formula, space group, method, calculated band gap Eg [eV]
Ga3ScAl2N6, P31m, GW (G0W0 from PBE), 3.9